With DFT-PBEsol, we obtain for the (100) intermetallic Ta$_{4}$Ni$_{9}$Cu$_{3}$ surface in Pmm2 (spin-paired calculation) a surface energy per unit area of 2.5 J/m2.

With DFT (r2SCAN), we obtain for the (110) surface of magnesium zinc sulfide (MgZn$_{3}$S$_{4}$) in P$\bar{4}$3m a surface energy per unit area of 0.6 J/m2.

With DFT (r2SCAN), we obtain for the (010) surface of lithium barium ruthenium oxide (LiBa$_{3}$Ru$_{2}$O$_{9}$) in Cmcm a surface energy per unit area of 0.7 J/m2.

Calculations on the (110) Co$_{7}$Si$_{16}$Sb surface in Fm$\bar{3}$m (spin-paired calculation) with DFT (r2SCAN) yield a surface energy per unit area of 1.4 J/m2.

Calculations on the (001) intermetallic ZrMnIr surface in Imma with DFT (r2SCAN) yield a surface energy per unit area of 2.3 J/m2.

Calculations on the (001) surface of bismuth sulfide (Bi$_{5}$S$_{7}$) in C2/m with r²SCAN+rVV10 yield a surface energy per unit area of 0.3 J/m2.

With DFT (r2SCAN), we obtain for the (102) surface of SmNbN2 in Pnma a surface energy per unit area of 1.8 J/m2.

With r²SCAN+rVV10, we obtain for the (113) surface of neodymium zinc antimonide (Nd$_{2}$ZnSb$_{4}$) in P$\bar{4}$m2 a surface energy per unit area of 0.9 J/m2.